First-principles data

Within r2SCAN with HSE06 band edges, Fe on the Al site in luzonite Ga0.75Al0.25As in P-43m (ordered phase of the alloy) (remark: such peaks were too low in GaN; this method missed its lab check on levels) is found to have an E_em (radiative e⁻ capture, initial charge 0) of 0.77 eV.
Within r2SCAN on HSE06 geometries, Fe on the Al site in AlN (charge +1, spin 2, about C3v symmetry, nucleus: Fe with 4 N at 1.89 to 1.91 Å, part of the defect and with the most spin) (remark: transition-metal guests' couplings missed their lab check; the orbital term is left out, and may be large) is found to have a ⁵⁷Fe isotropic HFC constant of -9.81 MHz and a ⁵⁷Fe dipolar hyperfine parameter A_dip (A∥ = A_iso + 2A_dip) of -3.19 MHz.